{"compound": "(O2)Bi2F6", "space_group": "Cmce", "method": "r2SCAN+rVV10", "2p-projected electron count per F site in the occupied bands": 5.6, "occupied F 2p band center relative to the valence band maximum [eV]": -2.39}
{"compound": "Ag2VO(P2O7)", "space_group": "P21/c, monoclinic", "method": "r2SCAN+U", "2p-projected electron count per O site in the occupied bands": 5.0, "occupied O 2p band center relative to the valence band maximum [eV]": -4.30}
{"compound": "Li2Sn", "space_group": "Cmcm", "method": "r2SCAN meta-GGA", "5s-projected electron count per Sn site in the occupied bands": 1.5, "DOS-weighted average of E − E_F over occupied Sn 5s states [eV]": -7.49, "5p-projected electron count per Sn site in the occupied bands": 3.5, "DOS-weighted average of E − E_F over occupied Sn 5p states [eV]": -2.42}
{"compound": "8-MnP4", "method": "r2SCAN meta-GGA", "3d-projected electron count per Mn site in the occupied bands": 6.2, "occupied Mn 3d band center relative to the valence band maximum [eV]": -1.79, "3p-projected electron count per P site in the occupied bands": 3.4, "occupied P 3p band center relative to the valence band maximum [eV]": -4.93}